[r2SCAN+rVV10] OH-covered a-SiO2 with 4.1 OH sites per nm², reaction O-H* + O-Al(OiPr)2* → (O)2Al(OiPr)* + iPrOH (later ligand exchange; following O-H* + Al(OiPr)3 → O-Al(OiPr)2* + iPrOH; the grafted Al is bonded to one O and one OH of the surface), calculated in a cell of 1.45 square nanometers (remark: one patch of a glass that a learned potential made): highest occupied level of the slab (after the step, with any gaseous product gone, relative to vacuum) = -7.07 eV, lowest unoccupied level of the slab (after the step, with any gaseous product gone, relative to vacuum) = -1.79 eV, change in the cell's outward dipole (after the step, with any gaseous product gone, from the surface before the step) = 0.04 e Å